Calculated properties

[LAK] tetragonal Ti₄C (No. 141), at the lattice parameters of V₄C: density of states within about 0.2 eV of the Fermi energy = 0.779 states/eV per atom
[LDA (VWN)] orthorhombic Ta₃NbCo₂ (No. 42): density of states within about 0.2 eV of the Fermi energy = 0.865 states/eV per atom
[HISS] Ni5PTe2 (I4/mmm): density of states within about 0.2 eV of the Fermi energy = 0.339 states/eV per atom
[LDA] cubic W₇Ge (No. 200), at the lattice parameters of V₇Ge: density of states within about 0.2 eV of the Fermi energy = 0.545 states/eV per atom
[PBEsol] tetragonal AlHf₄N₄ (No. 87), 4 GPa: density of states within about 0.2 eV of the Fermi energy = 0.402 states/eV per atom
[vdW-DF2] SrPdAuSi2 (I-4m2), -2.4% uniaxial strain along [110]: density of states within about 0.2 eV of the Fermi energy = 0.468 states/eV per atom, strain energy = 1.931 meV per atom, uniaxial stress (tension positive) = -1.277 GPa
[r²SCAN] hexagonal Sc₂SbTe (No. 187): density of states within about 0.2 eV of the Fermi energy = 0.458 states/eV per atom, ⟨v_F⟩ = 4.498 10⁵ m/s, Drude plasma energy ħω_p averaged over directions = 3.224 eV, ħω_p,ab = 2.952 eV, c-axis unscreened plasma energy = 3.708 eV, direction-averaged ρλ = 22.41 10⁻¹⁶ Ω m²
[vdW-DF-cx] tetragonal LaTiCu₂Ga (No. 119), at the lattice parameters of LaTiIr₂Ga: density of states within about 0.2 eV of the Fermi energy = 0.892 states/eV per atom
[HSE06] TiMoAl2 (Imm2): density of states within about 0.2 eV of the Fermi energy = 0.426 states/eV per atom, ⟨v_F⟩ = 3.814 10⁵ m/s
[HSE06] tetragonal HfCu (No. 129), at the lattice parameters of HfPd: density of states within about 0.2 eV of the Fermi energy = 0.438 states/eV per atom, ⟨v_F⟩ = 5.076 10⁵ m/s
[SOGGA] orthorhombic AuSb (No. 63) (remark: doubtful: it relaxed to a cell whose proportions differ from the given one's by over 8%): density of states within about 0.2 eV of the Fermi energy = 0.411 states/eV per atom, ⟨v_F⟩ = 8.614 10⁵ m/s, Drude plasma energy ħω_p averaged over directions = 6.856 eV, direction-averaged ρλ = 10.94 10⁻¹⁶ Ω m²
[optB88-vdW] tetragonal Fe₃Ir₄Ga (No. 123): density of states within about 0.2 eV of the Fermi energy = 1.055 states/eV per atom, degree of spin polarisation around E_F = -26.37 %, largest on-site spin moment = 3.063 μB